hybrid DFT (HSE06) gives a defect pair of an Al dopant on a Hf site and a N dopant on an O site in ferroelectric orthorhombic HfO2 (charge -1, spin 1/2, on the O site with 3 Hf at a mean 2.10 Å, about C1 symmetry, nucleus: O with 1 Al at 1.99 Å and 2 Hf at 2.01 to 2.12 Å, 2.63 Å from the atom with the most spin) (remark: the electron may be partly the host's own) a ¹⁷O principal hyperfine coupling constant (smallest in magnitude) of -3.04 MHz, a ¹⁷O HFC principal value A_ii (second largest in magnitude) of -3.19 MHz, a largest-magnitude principal value of the ¹⁷O hyperfine tensor of -15.1 MHz and an A_iso^core(¹⁷O) of 2.96 MHz.